## ZrPbO3 (#99)
DFT-PBEsol results
remark: without LO-TO splitting
ω_max(Γ): 554 1/cm

## Zr3TiSe8 (Pmm2)
GFN1-xTB (tight binding) results
remark: doubtful: it relaxed to a cell whose proportions differ from the given one's by over 8%
atomic volume: 23.8 Å³/atom

## Sr2PbNbO6 (P4mm)
DFT-PBE results
atomic volume: 16.0 Å³/atom

## LiAgSb2Br12 (#166), pressurized to 5 GPa
DFT-PBEsol results
unit-cell edge length a: 7.109 Å
unit-cell edge length c: 35.15 Å
ρ: 4.265 g/cm3
average nearest-neighbor distance ⟨d_NN⟩: 2.506 Å
mean first-shell distance at the Br site: 2.512 Å

## high quartz (SiO2)
SevenNet-l3i5 (machine-learned potential) results
structural energy difference relative to the P43212 form: 1.36 meV/atom

## Ag2RhRu (#123)
DFT-PBEsol results
mean density of states in a window of roughly ±0.2 eV centred on E_F: 1.662 states/eV per atom
mean magnitude of the group velocity on the Fermi surface: 2.518 10⁵ m/s

## CuPt-ordered InGaSb2 (R3m), +2% biaxial strain in the (0001) plane
DFT (LDA) results
remark: without LO-TO splitting
ω_max(Γ): 208 1/cm

## SrHfTe6, sheet
DFT-PBEsol results
enthalpy of formation: -0.62 eV per atom

## Sn4S5Se3 (#8)
SCAN results
remark: doubtful
orientationally averaged effective hole mass (harmonic average): 0.588 m0

## PbCdTe2 (R-3m), -0.75% biaxial strain in the (0001) plane
r2SCAN+rVV10 results
remark: doubtful
mean density of states in a window of roughly ±0.2 eV centred on E_F: 0.059 states/eV per atom

## SnTiO4 (#51)
DFT-PBE results
enthalpy of formation: -2.14 eV per atom

## LiBiO2 (P4mm)
rev-vdW-DF2 results
conduction-band effective mass: 0.65 m0

## CuPt-ordered GaInAs2, under biaxial strain of +1% in the (0001) plane
DFT-PBE results
ΔE vs. the undeformed cell: 1.587 meV/atom
⟨σ_∥⟩ (tension positive): 1.134 GPa

## rock-salt CrN
DFT-PBE results
remark: not the ground state
Debye temperature Θ_D from the average sound velocity: 658.6 K

## Mg2BaP2 (#164), under biaxial strain of +0.75% in the (0001) plane
WC results
orientationally averaged effective hole mass (harmonic average): 0.323 m0
ΔE vs. the undeformed cell: 0.883 meV/atom
⟨σ_∥⟩ (tension positive): 0.843 GPa

## B2 NiTi
DFT (LDA) results
mean density of states in a window of roughly ±0.2 eV centred on E_F: 1.391 states/eV per atom
mean magnitude of the group velocity on the Fermi surface: 3.425 10⁵ m/s

## PbZnSeTe (#156)
DFT-HSE06 results
computed minimum direct band gap: 1.655 eV

## LiZr2S4 (C2/m), -2.4% biaxial strain in the (100) plane
DFT-PBE results
mean density of states in a window of roughly ±0.2 eV centred on E_F: 0.297 states/eV per atom
ΔE vs. the undeformed cell: 12.07 meV/atom
⟨σ_∥⟩ (tension positive): -4.078 GPa

## O3-NaVS2 (R-3m)
DFT-PBEsol results
remark: not the ground state
mean density of states in a window of roughly ±0.2 eV centred on E_F: 1.049 states/eV per atom
mean magnitude of the group velocity on the Fermi surface: 0.838 10⁵ m/s
spin polarisation near the Fermi level: 99.09 %
maximum spin magnetic moment on a single atom: 1.827 Bohr magnetons

## Rh2CuN2Cl2 (#160)
PET-OMAD-S (machine-learned potential) results
remark: without LO-TO splitting
ω_max(Γ): 688 1/cm

## WPb2 (P6422)
DFT-r2SCAN results
elastic tensor component C33: 206.4 GPa
elastic tensor component C44: 40.46 GPa
ν_H: 0.344
polycrystalline P-wave velocity: 3.192 km/s
S-wave velocity of the polycrystalline material: 1.556 km/s
Debye temperature Θ_D from the average sound velocity: 185.4 K

## NbTaAl2N4O2 (#1), -2.4% axial strain in the [100] direction
DFT-PBE results
longest N bond length in the first coordination shell: 1.975 Å
mean transverse strain ε_trans: 0.639 %

## AlLaO3 (#156)
DFT-HSE06 results
computed band gap: 3.45 eV
lab value: AlLaO3 (amorphous): band gap = 5.6 eV

## Bi2Te3, ultrathin sheet, biaxial strain ε_∥ = +2.25%
HSE06+D4 results
computed band gap: 1.21 eV